{"formula": "monoclinic Ag1 Al1 O8 Se2", "sg": "#12", "xc": "sX-LDA", "computed lowest direct bandgap [eV]": 4.588}